DFT results

[MACE-MPA-0 (machine-learned potential)] θ-Al2Cu, Fe_Cu, substituted fraction x = 1/8: substitution energy = -0.6 eV